Calculated properties

PbBa₃O (Imma), non-spin-polarized by PBE → energy of formation -1.39 eV per atom
ZrRe53 (P-6m2) by PBEsol → energy of formation 0.02 eV per atom
Pb₂SrO₂Cl₂ (C2/m) by HSE06+D3 → energy of formation -1.80 eV per atom
W₂BaP₂ (I4/mmm), non-spin-polarized by PBE → energy of formation -0.51 eV per atom
Y5Ni2Bi (I4/mcm) by r2SCAN → energy of formation -0.48 eV per atom
CaTh2N3 (P-3m1) by PBE → energy of formation -1.42 eV per atom
GaIrBa (P4/nmm) by r2SCAN+rVV10 → energy of formation -0.53 eV per atom
Nb4N5 (I4/m) by r2SCAN → energy of formation -1.23 eV per atom
Sn₁₇CoSe₃₅Br (Cm) by r2SCAN+rVV10 → energy of formation -0.44 eV per atom
MnBi₂O₆ (P312) by r2SCAN+U → energy of formation -1.39 eV per atom
SnCO₃ (R3̄c) by r2SCAN → energy of formation -1.30 eV per atom
K₂H₂TeO₅ (P1̄) by PBEsol → energy of formation -1.38 eV per atom
WPdS₂ (P6₃mc) by r2SCAN+rVV10 → energy of formation -0.50 eV per atom
GaBe₄AsTe₄ (Imm2) by r2SCAN+rVV10 → energy of formation -0.44 eV per atom
SnS₂ (Fd3̄m) by r2SCAN+rVV10 → energy of formation -0.52 eV per atom [observed: SnS2 (hexagonal, P-3m1): formation enthalpy = -153.6 kJ/mol, or -0.5307 eV/atom (298.15 K)]
CdLi₂SiS₄ (I4̄2m) by r2SCAN+rVV10 → energy of formation -1.13 eV per atom